[r²SCAN] cubic Al15 Ga1 Pd16 [Fm-3m, no. 225]: N(E) within ~0.4 eV of EF = 0.322 states/eV per atom
[r2SCAN+D3(BJ)] orthorhombic Mo1 Se8 Ta1 W2 [Pmm2, no. 25]: N(E) within ~0.4 eV of EF = 0.255 states/eV per atom, energy of mixing ΔE_mix (reference states: TaW3Se8 and TaMo3Se8, both in space group Pmm2) = -1.012 meV atom⁻¹
[r2SCAN+SOC] TaRu6Al5 [Cmmm], neutral Ru vacancy (next to 6 Al, 6 Ru and 2 Ta), 36-atom cell: N(E) within ~0.4 eV of EF = 0.592 states/eV per atom
[MS1] tetragonal Ir3 La2 Si4 Ta1 [P-4m2, no. 115], W at the Ta position (W(Ta)), sublattice concentration 1/4: N(E) within ~0.4 eV of EF = 0.594 states/eV per atom